DFT results

* bixbyite In2O3 (Ia-3), Ni on In's site, charge 0, spin 1/2, on the In site with 6 O at a mean 2.18 Å, about Ci symmetry, nucleus: In with 6 O at 2.12 to 2.24 Å, 3.79 Å from the atom with the most spin, mean of 2 alike: HSE (remark: the isotropic part lacks core polarization) ¹¹⁵In hyperfine A-tensor eigenvalue with the smallest absolute value 24.4 MHz, indium-115 hyperfine tensor eigenvalue with the second-largest absolute value 25.0 MHz, ¹¹⁵In hyperfine A-tensor eigenvalue with the largest absolute value 25.4 MHz
* cubic GaAs, palladium atom occupying a gallium lattice site, charge state -1, free-carrier scattering neglected, defect concentration 1 × 10²⁰ cm⁻³: HSE06 (partly with r2SCAN force constants) + T-matrix and Boltzmann transport (remark: the same calculation in r2SCAN missed its lab check on dopants that give free carriers; the defect's scattering is probably a little low; rough, as its electronic state depends on the k-points; rough, as an atom is too loosely held to be harmonic; the force constants are rough) lattice thermal conductivity κ_L at 200 K 26.4 W/m·K, lattice thermal conductivity κ_L at 400 K 16.7 W/m·K, lattice thermal conductivity κ_L at 600 K 12.3 W/m·K
* Si-terminated hexagonal MoSi₂(101̄1) with adsorbed MoI₄: detailed balance with unit sticking on optB88-vdW//rev-vdW-DF2 (remark: the same calculation in rev-vdW-DF2 missed its lab check on binding energies; the surface itself rearranges) log10(k_d/s⁻¹) for desorption at 200 °C -16.5, log10(k_d/s⁻¹) for desorption at 300 °C -10.3, log10(k_d/s⁻¹) for desorption at 400 °C -6.0
* gaseous AlMePh⁺, singlet, cation of: methyl(phenyl)aluminium: ωB97X-D3(BJ) Al partial atomic charge (Hirshfeld) 0.91 e, q_Hirshfeld(CH₃) 0.01 e, Hirshfeld charge on the phenyl ligand 0.09 e
* amorphous Ta₂O₅ network, reaction Ta-O + HF → Ta-F + H-O of one molecule with one Ta-O bond, at the saddle point for one 2.01 Å bond chosen for a low-lying saddle, Ta under attack bound to 5 O, departing O bound to 3 Ta at 100° and 141° from the bond: r2SCAN+rVV10 (remark: a learned potential made the glass; the attacked bond doesn't fully break) Bader charge on Ta at the site of attack 2.96 e, partial charge (Bader) on the leaving O -1.31 e, partial charge (Bader) on the molecule's F -0.74 e, Bader charge on the transferred H atom 0.69 e
* perovskite KTaO3, (001) film at +2% biaxial strain, space group Amm2, pseudocubic axes a ≤ b, single domain at 0 K and fixed strain: LDA (remark: the same calculation in r2SCAN+rVV10 missed its lab check; the cell is polar, so this may be a frozen ferroelectric's response; the soft mode is very sensitive to the pseudopotentials) smallest eigenvalue of the static dielectric tensor 43.0, intermediate principal static dielectric constant 46.2, static dielectric constant ε_s (largest principal component) 61.4
* HF attack on a Si(OH)₃-OSiH₃ cluster representing SiO₂ with Si–O bond rupture in aqueous medium, 1 further explicit water, etchant at 1 mol/L, associative path: r2SCAN-D4/SMD//B3LYP-D4 (remark: this method missed its lab check) free energy of activation ΔG_act (25 °C, max. rise from reactants or any prior minimum) 65.0 kJ/mol, common logarithm of the transition-state theory (TST) rate per bond per second in 1 molar etchant at 25 °C 1.4
* Nb-doped ZnO (P63mc, 2.08% of Zn sites substituted, 8.8×10²⁰ cm⁻³), periodic array of neutral dopants, at the undoped r2SCAN lattice, site symmetry m, no spin-orbit coupling: r²SCAN (remark: the same calculation in HSE06 missed its lab check; another form is close in energy, and other methods may prefer it) theoretical Δ(E_C − E_V) on doping for the host-like band edges -0.025 eV
* PtSi (platinum silicide) (Pnma, #62), (111) facet, outer planes as cut: Si/Pt/Pt/Si at depths of 0.0/0.8/1.1/1.9 Å, axes: 5.7 × 3.6 × 6.0 Å: optB88-vdW//rev-vdW-DF2 (remark: not checked against measurements; the surface reconstructs far from this termination) surface energy per unit area 1.44 J m⁻²
* the reaction AlHBr2* → AlBr2* + H* on Mo(110): harmonic transition-state theory on RPBE//rev-vdW-DF2 log10(k_1/s⁻¹), forward step, T = 200 °C 12.7, log10(k_1/s⁻¹), forward step, T = 300 °C 12.8, log10(k_1/s⁻¹), forward step, T = 400 °C 12.9, log10 of the reverse reaction rate per site in s⁻¹ at unit coverages and 300 °C 11.7, common logarithm of the reaction probability per molecule striking the surface from the gas at 300 °C 0.0
* clean ruthenium (0001) surface, reaction C5HF6O2* + H2 → Hhfac + H* at a full inhibitor layer of hexafluoroacetylacetone (enol) (bound by Hhfac → C5HO2F6* + ½ H2; 2.5 per nm²), cell footprint 1.57 nm²: r2SCAN+rVV10 atoms-in-molecules (AIM) charge of the reacting F atom at the transition state -0.68 e
* Al(EtCp)Cl2 adsorbed on Al/Ir-terminated IrAl(110): r2SCAN+rVV10//rev-vdW-DF2 (remark: the same calculation in rev-vdW-DF2 missed its lab check) adsorption energy, with more negative values meaning stronger binding -3.62 eV, E_form using solid Al and CH₄, HCl and H₂ gases as references 1.82 eV
* F⁻-induced Zr–O bond scission in the ZrO₂ model cluster Zr(OH)₂F-OZr(OH)₃ in water, 3 additional explicit water molecules, 1 M etchant, pathway in which the metal first binds the incoming group: ωB97M-V/SMD//B3LYP-D4 (remark: this method missed its lab check; the metal has fewer neighbors than in many solids, so may react far more easily than its film; the metal may hold too few waters; ωB97M-V's barriers on metals are below measured ones; forms with a further bridge, which can be much lower, were left out) gas-phase electronic energy term in the Gibbs free energy barrier ΔG‡ at 25 °C 52.8 kJ/mol, implicit-solvent correction to the activation free energy at 25 °C -2.4 kJ/mol, zero-point vibrational energy (ZPVE) contribution to the Gibbs energy of activation at 25 °C 3.1 kJ/mol, thermal enthalpy contribution to the Gibbs free energy of activation at 25 °C -2.7 kJ/mol, entropic barrier −TΔS‡ at 25 °C 5.8 kJ/mol
* gas-phase reaction Mg(triaz)2 → Mg(triaz) + triaz, triaz: 1,3-diisopropyltriazenido: a collision-limit estimate on r2SCAN-D4//PBE0-D3(BJ) (remark: not checked against measurements) log10 of an upper bound on the high-pressure rate constant in s⁻¹ at 200 °C -22.5, log10 of an upper bound on the high-pressure rate constant in s⁻¹ at 300 °C -14.8, log10 of an upper bound on the high-pressure rate constant in s⁻¹ at 400 °C -9.4
* gas-phase dipolar dissociation e⁻ + Ge(SiCl₃)Cl₃ → GeCl₃⁻ + SiCl₃⁺ + e⁻: r2SCAN-D4//ωB97X-D3(BJ) (remark: not checked against measurements) thermodynamic threshold energy at 0 K 6.94 eV
* 4H-SiC, interstitial fluorine atom paired with the silicon vacancy, 4H polytype, charge -2, spin 1/2, on the quasi-cubic site of Si, about Cs symmetry, nucleus: Si with 4 C at 1.82 to 1.90 Å, 1.82 Å from the atom with the most spin, mean of 2 alike: r2SCAN on HSE06 geometries (remark: the isotropic part lacks core polarization) isotropic ²⁹Si hyperfine parameter A_iso 30.8 MHz, A_dip(²⁹Si) (A∥ = A_iso + 2A_dip) 0.50 MHz
* GaAl7N8 (Cm), interstitial Mo, an ordered alloy: G₀W₀@r2SCAN + r2SCAN relaxation energies (remark: a lower state may be missing; less sure for a partly filled d or f shell; the host's gap may be too narrow; not converged with the cell's size; not checked against measurements) (0/+1) level relative to the valence band maximum 3.91 eV
* C₂H₆* on Si-terminated CoSi₂(111): rev-vdW-DF2 C–H bond distance in the adsorbate 1.10 Å, r(C–C) within the adsorbate 1.53 Å
* the gas-phase silylation TiBr4 + SiH2Cl2 → Ti(SiHCl2)Br3 + HBr: transition-state theory with Eckart tunneling on ωB97M-V//ωB97X-D3(BJ) (remark: not checked against measurements) log10 rate constant (cm3 molecule-1 s-1, 100 °C, high-P limit) -41.1, log10 rate constant (cm3 molecule-1 s-1, 200 °C, high-P limit) -35.3, log10 rate constant (cm3 molecule-1 s-1, 300 °C, high-P limit) -31.6, log10 rate constant (cm3 molecule-1 s-1, 400 °C, high-P limit) -28.9
* Be-Sn co-doped wurtzite AlN with 12.5% Be and 12.5% Sn on the cation sites, zero stress, single Al₃₆Be₆Sn₆N₄₈ SQS, monodomain state: r2SCAN+rVV10 frozen-ion piezoelectric stress coefficient e33 -0.46 C/m², e33^int 2.01 C/m², clamped-ion elastic stiffness constant c33 460 GPa
* cubic rocksalt (B1) AlN with zinc and hafnium substituting 25% and 25% of the cations, respectively, no applied stress, one SQS realization with cell contents Al₂₄Zn₁₂Hf₁₂N₄₈: r²SCAN (remark: the same calculation in HSE06 missed its lab check) theoretical E_g (counting any defect levels) 1.99 eV
* gaseous AlH(tBu), name: (tert-butyl)hydridoaluminium: PBE0-D3(BJ)//ωB97X-D3(BJ) (remark: not checked against measurements) first vertical ionization energy 7.09 eV, VEA 0.65 eV, adiabatic electron affinity EA_ad 1.01 eV, E(neutral) − E(anion) at the anion's equilibrium geometry 1.24 eV
* the gas-phase dissociation AlCl(OtBu)⁺ (rearranged) → AlCl⁺ + OtBu: ωB97M-V//ωB97X-D3(BJ) (remark: not checked against measurements) 0 K dissociation energy 5.15 eV
* Ga–Br bond scission on electron attachment to gas-phase GaBr giving Ga⁻ and neutral Br: CCSD(T)//ωB97X-D3(BJ) (remark: not checked against measurements; an atom's spin-orbit lowering may be too small) thermodynamic threshold energy at 0 K 3.86 eV